formula & space group & case & theory & remark & substitution energy [eV] \\
\hline
In₂Pt & Fm-3m & tin atom occupying a platinum lattice site, 1 of 8 replaced & LAK & doubtful: it includes the strain energy of another functional's geometry & 2.1 \\